DFT results

Compound & Space group & Case & Functional & Lattice constant a [Å] & c-axis lattice parameter [Å] & ⟨d$_{NN}$⟩ (dopant site, 4-fold coordination) [Å] & Atomic volume change ΔΩ/Ω$_0$ [%] \\
\hline
Hg$_2$SSe & P3m1 & Cl incorporated on the Se sublattice (site 2 of 3), substituted fraction x = 1/9 & DFT (PBE) & 4.360 & 21.28 & 2.980 & 0.988 \\